DFT results

- IrCp adsorbed on Al/Ir-terminated IrAl(110): rev-vdW-DF2 net Bader charge on the adsorbate -0.78 e, work function change on adsorption (one adsorbate per 1.02 nm²) -0.88 eV, highest harmonic wavenumber of the adsorbate 3163 cm-1
- HfCp2Cl2 adsorbed on W(110), with half a layer of O in threefold hollows (2×1), coverage 0.88 per nm², intact: r2SCAN+rVV10 net Bader charge on the adsorbate 0.14 e, work function change on adsorption -1.71 eV
- SiHI2 adsorbed on the Mo(111) surface: rev-vdW-DF2 (remark: some starts fell apart, so it may be short-lived) net Bader charge on the adsorbate -0.59 e, work function change on adsorption (one adsorbate per 1.2 nm²) -0.01 eV, highest harmonic wavenumber of the adsorbate 1538 cm-1
- NiCp2 adsorbed on Ru(0001), with a full layer of H in fcc hollows, coverage 0.99 per nm², intact: r2SCAN+rVV10 net Bader charge on the adsorbate 0.21 e, work function change on adsorption -1.18 eV, magnitude of the adsorbate's Hirshfeld spin moment 1.67 μB